With r2SCAN, we obtain for Ga2Al2N3P in Cm, No. 8 a mean atomic volume of 13.0 A^3/atom.
With LDA, we obtain for CH7N3O3 in P21/c a mean atomic volume of 7.6 A^3/atom.
With r²SCAN+rVV10, we obtain for MgSnSeTe in P3m1, No. 156 a mean atomic volume of 31.6 A^3/atom.
Calculations on C10H6As4O4 in Fmmm (-1.2% biaxial strain in the (001) plane) with r²SCAN+D3(BJ) yield a mean atomic volume of 14.4 A^3/atom.
Calculations on yttrium hexaboride (YB6) in Pm-3m, No. 221 (+2% biaxial strain in the (110) plane) with PET-OMat-S (machine-learned potential) yield a mean atomic volume of 10.1 A^3/atom.
Calculations on Y2TaNbSi2 in P-4m2, No. 115 with r2SCAN yield a mean atomic volume of 20.8 A^3/atom.
Calculations on SnMg5Se4Te2 in P3m1, No. 156 with HSE06 yield a mean atomic volume of 30.4 A^3/atom.
With SevenNet-l3i5 (machine-learned potential), we obtain for Ti2Tl3 in Fdd2, No. 43 a mean atomic volume of 22.0 A^3/atom.